* Lu7Te [Cmcm, no. 63], r2SCAN structure, axes a < b < c: LAK (remark: a lower, magnetic state may exist) ⟨vF⟩ 2.49 ×10⁵ m/s
* ZrBeSi [P6_3/mmc, no. 194], r2SCAN structure: DFT-HSE06 ⟨vF⟩ 6.61 ×10⁵ m/s
* YNiGa2 [Cmcm], r2SCAN structure, axes a < c < b: LAK ⟨vF⟩ 5.87 ×10⁵ m/s
* Li2BaSi [Pmmn, no. 59], r2SCAN structure, axes a < c < b: DFT-r2SCAN (remark: its Fermi surface is small, so slight doping could change this greatly) ⟨vF⟩ 2.77 ×10⁵ m/s
* tetragonal PdO [P42/mmc], r2SCAN structure: DFT-r2SCAN (remark: it has a gap, or nearly one, in some functional, so may be no metal) ⟨vF⟩ 2.59 ×10⁵ m/s
* CaCu5-type SrCu5 [P6/mmm], r2SCAN structure: DFT-PBEsol ⟨vF⟩ 7.05 ×10⁵ m/s
* Pd2In [Pnma, no. 62], r2SCAN structure, axes b < a < c: DFT-r2SCAN ⟨vF⟩ 7.26 ×10⁵ m/s
* HgTaS2 [R-3m, no. 166], r2SCAN structure: DFT-HSE06 (remark: without dispersion, so weakly bound layers or chains may lie too far apart; the lattice has imaginary phonons at 295 K in one or more functionals) ⟨vF⟩ 7.03 ×10⁵ m/s
* ZrCuSi [Pnma, no. 62], r2SCAN structure, axes b < a < c: DFT-PBEsol ⟨vF⟩ 3.59 ×10⁵ m/s
* La2Ni2I [P-6m2], r2SCAN structure: LAK (remark: without dispersion, so weakly bound layers or chains may lie too far apart) ⟨vF⟩ 2.75 ×10⁵ m/s
* WPt2 [Immm, no. 71], r2SCAN structure, axes a < b < c: DFT-HSE06 ⟨vF⟩ 7.86 ×10⁵ m/s
* Pd5Cu5B2 [F-43m, no. 216], r2SCAN structure: LAK ⟨vF⟩ 4.49 ×10⁵ m/s